Computed values

* Ag1 Br1 Fr2 I5 Lu1 (I4mm): B3PW91 (remark: doubtful: it includes the strain energy of another functional's geometry) mixing energy relative to Fr2LuAgBr6 and Fr2LuAgI6 in the Fm-3m structure 2.900 meV atom⁻¹
* Fr2LuAgI2Br4 (I4/mmm): r²SCAN+SOC (remark: doubtful: the cell and its end members may not have kept one structure) mixing energy relative to Fr2LuAgBr6 and Fr2LuAgI6 in the Fm-3m structure 6.563 meV atom⁻¹